Simulation summary

Tl2NiPbTe4 (I-42m) / PET-OMat-S (machine-learned potential) / volume per atom: 31 Å³/atom